Simulation summary

[r²SCAN+rVV10] a Si dangling bond (backed by two Si and one O) near the interface of SiO2 on Si(001) (model 3), 0.7 Å into the Si from interface 2, total charge 0, reaction: Si• + H2 → Si-H + H (remark: one path at one site in one model; the released atom ends up bonded, not free; the same calculation in HSE06 missed its lab check): forward reaction barrier = 0.43 eV, reverse energy barrier = 0.48 eV, energy of the final state relative to the initial state = -0.05 eV
[HISS] O vacancy near the interface of HfO2/SiO2 on Si(001), 0.1 Å into the amorphous SiO2 from interface 3, the second interface of SiO2 with HfO2, total charge +1, reaction: H in the O vacancy → the vacancy + H on a nearby anion (remark: one path at one site in one model; not checked against measurements): forward reaction barrier = 2.30 eV, reverse energy barrier = 0.27 eV, energy of the final state relative to the initial state = 2.03 eV
[RPBE] a Si dangling bond (backed by two C and one N) near the interface of nitrided SiO2 on 4H-SiC(11-20), 0.6 Å into the 4H-SiC from interface 1, total charge 0, reaction: Si-H → H in one of that atom's back bonds (remark: one path at one site in one model; the bonds that change differ from those named; the same calculation in HSE06 missed its lab check): forward reaction barrier = 3.04 eV, reverse energy barrier = 0.51 eV, energy of the final state relative to the initial state = 2.53 eV
[HISS] an O vacancy near the interface of amorphous SiO2 on amorphous InGaZnO4 (model 2), 0.5 Å into the amorphous SiO2 from interface 2, total charge +1, reaction: H in the O vacancy → the vacancy + H on a nearby anion (remark: one path at one site in one model; not checked against measurements): forward reaction barrier = 3.03 eV
[HISS] SiO2 on Si0.75Ge0.25(001) strained to Si, Si dangling bond (backed by two Si and one Ge, a centre of the Pb family) near the interface, 0.9 Å into the Si0.75Ge0.25 from interface 1, total charge +1, reaction: Si-H + H on an anion → bare Si + H2 (remark: one path at one site in one model; an end point may not be fully relaxed; the reactants have a lower arrangement; the same calculation in HSE06 missed its lab check): forward reaction barrier = 0.75 eV, energy of the final state relative to the initial state = 0.64 eV